Crystal & Case & Functional & Remark & Distance from the Cl atom to its nearest neighbour, Al (charge +2) [Å] & Distance from the Cl atom to its nearest neighbour, Al (charge +1) [Å] & Distance from the Cl atom to its nearest neighbour, Al (charge 0) [Å] \\
\hline
YAG (Y$_{3}$Al$_{5}$O$_{12}$) & $\mathrm{Cl_{i}}$ & DFT-r2SCAN & the guest may have taken a host atom's site & 2.31 & 2.26 & 2.28 \\